{"compound": "CaGe2MnY", "space_group": "Cmcm", "method": "r2SCAN", "energy above competing phases [meV/atom]": 47}
{"compound": "C2EuFe", "space_group": "Amm2", "method": "r2SCAN", "energy above competing phases [meV/atom]": 31, "states at Fermi level [per eV per atom]": 0.32}
{"compound": "Al2Mg5Po3Se5", "space_group": "Cm", "method": "r²SCAN+rVV10", "energy above competing phases [meV/atom]": 94}
{"compound": "LiLuO8W2", "space_group": "P2/c", "method": "HSE06", "energy above competing phases [meV/atom]": 33}
{"compound": "Ca2Li2O4Sr", "space_group": "R-3m", "method": "r2SCAN", "energy above competing phases [meV/atom]": 34}
{"compound": "NiAs-type MgPo", "method": "r2SCAN", "energy above competing phases [meV/atom]": 52}
{"compound": "BrCuTe2", "space_group": "P2_1/c", "method": "r²SCAN+rVV10", "energy above competing phases [meV/atom]": -40}
{"compound": "rock-salt InSb", "space_group": "Fm-3m", "method": "r2SCAN", "energy above competing phases [meV/atom]": 198}
{"compound": "Mo3RbSe3", "space_group": "P6_3/m", "method": "r2SCAN", "energy above competing phases [meV/atom]": -82, "cohesive energy [eV/atom]": 4.45}
{"compound": "B9O", "space_group": "C2/m", "method": "r2SCAN", "energy above competing phases [meV/atom]": 15}
{"compound": "Cr2CuO6V", "space_group": "R3", "method": "r2SCAN", "energy above competing phases [meV/atom]": 75}
{"compound": "NaSbSe2", "space_group": "R-3m", "method": "r2SCAN", "energy above competing phases [meV/atom]": 33}